DFT results

A surface Ru atom (bonded to 9 Ru, and to N of the adsorbate; 1.2 Å below the adsorbate-free surface's top heavy atom) beside the adsorbed product of the step NH3 → NH2* + H* (NH3 dissociates at a bond to H) on Ru(0001)-p(2×2)-O (θ = 1/4, hcp sites) (coverage = 0.99/nm2) was studied in r2SCAN on r2SCAN+rVV10 geometries (remark: the product may have lower forms), where its Bader charge of Ru (ground state) equals 0.18 e and its Bader charge of Ru (with the core hole, counting its charge) equals -0.14 e.